{"compound": "molybdenite (molybdenum(IV) sulfide)", "space_group": "P6_3/mmc, No. 194", "system": "N–Ta defect pair (N(S)–Ta(Mo)), 2H polytype, at the measured lattice, charge 0, atom: Ta with 1 N at 2.02 Å and 5 S at 2.45 to 2.49 Å, part of the defect", "method": "r²SCAN ΔSCF", "remark": "such values missed their lab check, which had only other elements; the frozen core may make Ta's shifts 10 to 20% too large", "Ta 4f core-level binding energy shift relative to substitutional Ta on the Mo site in charge state -1 [eV]": 0.41, "initial-state contribution to the Ta 4f core-level shift relative to substitutional Ta on the Mo site in charge state -1 [eV]": 0.43, "final-state contribution to the Ta 4f core-level shift relative to Ta on the Mo site in charge state -1 [eV]": -0.02}